At the r2SCAN+rVV10 level, the reaction [C6H6N]* + MoOF4 → F* + [C6H6N]MoOF3 at a full inhibitor layer of aniline (bound by aniline + OH* → C6H6N* + H2O; 4.5 per nm²) on amorphous Al₂O₃ with 7.2 OH/nm² (slab cell with a surface area of 1.11 nm²) (remark: not checked against measurements; from a constrained structure, not a true saddle; one patch of a glass that a learned potential made; the slab has a lower form; the top may be a constrained point on the way into the layer) shows a ΔE‡ relative to the separated reactants of 0.28 eV. According to r2SCAN+rVV10, the reaction CoCp(CO)2 → C7H4CoO2* + H* (by C-H scission; CoCp(CO)2 = dicarbonyl(cyclopentadienyl)cobalt) on clean W(110) (slab cell with a surface area of 1.13 nm²) (remark: this method missed its lab check on barriers) has a ΔE‡ relative to the separated reactants of -4.19 eV. At the HSE06-D3(BJ)//r2SCAN+rVV10 level, the reaction [C4H7O2]* + Mo(CO)6 → [C4H7O2]Mo(CO)5* + CO at a full inhibitor layer of butanoic acid (bound by nPrCOOH + OH* → C4H7O2* + H2O; 3.4 per nm²), less one molecule per cell, on amorphous SiO₂ with 4.1 OH/nm² (slab cell with a surface area of 1.45 nm²) (remark: not checked against measurements; a higher saddle may lie on the way; an unconfirmed saddle; one patch of a glass that a learned potential made; the slab has a lower form) shows a ΔE‡ relative to the separated reactants of 0.56 eV and an activation energy Ea referenced to the adsorbed state of 1.32 eV. According to ωB97M-V//r2SCAN+rVV10, the reaction aniline → NHPh* + H* (by N-H scission) on amorphous HfO2 with 6.7 F per nm² (1.19 nm² cell) (remark: r2SCAN+rVV10 missed its lab check on barriers; one patch of a glass that a learned potential made; the slab has a lower form) has a ΔE‡ relative to the separated reactants of -0.20 eV. According to rev-vdW-DF2//r2SCAN+rVV10, the reaction [C5H7O2]* + Zr(NMe2)4 → NMe2* + [C5H7O2]Zr(NMe2)3* (Zr(NMe2)4 = tetrakis(dimethylamido)zirconium) at a full inhibitor layer of acetylacetone (enol) (bound by Hacac → C5H7O2* + ½ H2; 3.4 per nm²) on clean TiN (100) facet (slab cell with a surface area of 1.78 nm²) (remark: not checked against measurements; from a constrained structure, not a true saddle) has a ΔE‡ relative to the separated reactants of 3.66 eV. At the rev-vdW-DF2//r2SCAN+rVV10 level, the reaction [C2H5O]* + Ru(dmbd)(CO)3 → [C2H5O]Ru(dmbd)(CO)2* + CO (Ru(dmbd)(CO)3 = tricarbonyl(2,3-dimethylbutadiene)ruthenium) at a full inhibitor layer of ethanol (bound by EtOH → C2H5O* + ½ H2; 5.7 per nm²) on bare Ru(0001) (1.57 nm² cell) (remark: not checked against measurements; a spectator ligand has slipped on or left its metal; an unconfirmed saddle) shows a ΔE‡ relative to the separated reactants of 1.98 eV and an activation energy Ea referenced to the adsorbed state of 2.36 eV. At the HSE06-D3(BJ)//r2SCAN+rVV10 level, the reaction [C5HF6O2]* + Ru(EtCp)2 → EtCp* + [C5HF6O2]Ru(EtCp) (Ru(EtCp)2 = bis(ethylcyclopentadienyl)ruthenium) at a full inhibitor layer of hexafluoroacetylacetone (enol) (bound by Hhfac + NH2* → C5HO2F6* + NH3; 1.7 per nm²), less one molecule per cell, on amorphous Si3N4 with 4.3 NH2 and 4.3 NH per nm² (1.16 nm² cell) (remark: not checked against measurements; from a constrained structure, not a true saddle; its edge-sharing tetrahedra may be unusually reactive; one patch of a glass that a learned potential made; the slab has a lower form) shows a ΔE‡ relative to the separated reactants of 4.96 eV and an activation energy Ea referenced to the adsorbed state of 6.24 eV. According to HSE06-D3(BJ)//r2SCAN+rVV10, the reaction O-[C4H12NSi]* + HfCl4 → O-HfCl3* + [C4H12NSi]Cl* at a full inhibitor layer of bis(dimethylamino)dimethylsilane (bound by SiMe2(NMe2)2 + H* → SiC4H12N* + C2H7N; 2.0 per nm²) on amorphous TiO₂ with 4.1 OH/nm² (slab cell with a surface area of 1.46 nm²) (remark: not checked against measurements; one patch of a glass that a learned potential made) has a ΔE‡ relative to the separated reactants of -0.40 eV, an activation energy Ea referenced to the adsorbed state of 1.06 eV and a reaction energy to the adsorbed products, relative to the separated reactants of -0.95 eV.